Simulation summary

Y-Ru-Cu-Zn compound Y<sub>4</sub>RuCu<sub>2</sub>Zn (space group No. 166), Fe-for-Cu substitution, 1/8 substitution / DFT-r2SCAN / lattice constant a 4.902 Å / lattice constant c 23.98 Å / mean distance from the doped site to its 14 nearest neighbours 3.164 Å / change in volume per atom -0.637 %
Nb-Co-Ni-Al compound NbCo<sub>3</sub>Ni<sub>3</sub>Al (space group No. 38), Ga-for-Al substitution, 1/4 substitution / HISS (remark: doubtful: the cells may be in different spin or electronic states, so their differences needn't come from the stated change) / density of states within about 0.4 eV of the Fermi level 0.289 states/eV per atom / spin polarisation near the Fermi level -5.01 % / net spin moment of the cell 21.54 μB / largest spin moment on one atom 2.149 μB